DFT results

Within DFT-PBE, ThCaAs$_2$S$_2$ (space group Pm) is found to have a magnetic moment per atom of 0.00 Bohr magnetons per atom. LuO$_2$H (space group Pnma) was studied in DFT (r2SCAN), where its E$_{form}$ equals -2.68 eV/atom. Within DFT (r2SCAN), ZrSb (space group Cmcm) is found to have a magnetic moment per atom of 0.06 Bohr magnetons per atom. Within DFT (r2SCAN), Cs3CuCoO4 (space group Immm) is found to have a theoretical direct band gap of 1.23 eV.